NbTiBiO<sub>6</sub> (Pna2<sub>1</sub>, #33), start: r²SCAN, carriers: electrons
functional: G0W0@r2SCAN, with spin-orbit coupling where it matters, at 300 K
m*<sub>DOS</sub> (electrons, G0W0): 4.93 m₀

SnZrS<sub>3</sub> (Pnma, #62)
functional: G0W0@r2SCAN, with spin-orbit coupling where it matters, at 300 K
m*<sub>DOS</sub> (electrons, G0W0): 1.90 m₀

Zn<sub>2</sub>Si<sub>2</sub>As<sub>3</sub>P (C2, #5)
functional: G0W0@r2SCAN, with spin-orbit coupling where it matters, at 300 K
m*<sub>DOS</sub> (electrons, G0W0): 0.66 m₀

ilmenite-type zinc metatitanate
functional: G0W0@r2SCAN, with spin-orbit coupling where it matters, at 300 K
m*<sub>DOS</sub> (electrons, G0W0): 13.78 m₀

B3 beryllium selenide, start: r²SCAN, carriers: electrons
functional: G0W0@r2SCAN, with spin-orbit coupling where it matters, at 300 K
m*<sub>DOS</sub> (electrons, G0W0): 0.81 m₀

ordered GeTe<sub>0.25</sub>Se<sub>0.75</sub> (R3m, #160)
functional: G0W0@r2SCAN, with spin-orbit coupling where it matters, at 300 K
m*<sub>DOS</sub> (electrons, G0W0): 0.32 m₀

IrSb<sub>2</sub> (P2<sub>1</sub>/c, #14)
functional: G0W0@r2SCAN, with spin-orbit coupling where it matters, at 300 K
m*<sub>DOS</sub> (electrons, G0W0): 2.42 m₀

Ba4CaZr5O15 (P4/mmm)
functional: G0W0@r2SCAN, with spin-orbit coupling where it matters, at 300 K
m*<sub>DOS</sub> (electrons, G0W0): 0.80 m₀

Ag<sub>3</sub>AsSe<sub>4</sub> (Pmn2<sub>1</sub>, #31)
functional: G0W0@r2SCAN, with spin-orbit coupling where it matters, at 300 K
m*<sub>DOS</sub> (electrons, G0W0): 0.16 m₀

natisite-type TiNa<sub>2</sub>GeO<sub>5</sub>
functional: G0W0@r2SCAN, with spin-orbit coupling where it matters, at 300 K
m*<sub>DOS</sub> (electrons, G0W0): 4.27 m₀

GeO (P212121)
functional: G0W0@r2SCAN, with spin-orbit coupling where it matters, at 300 K
m*<sub>DOS</sub> (electrons, G0W0): 0.77 m₀

B-Nb2O5 (C2/c)
functional: G0W0@r2SCAN, with spin-orbit coupling where it matters, at 300 K
m*<sub>DOS</sub> (electrons, G0W0): 2.67 m₀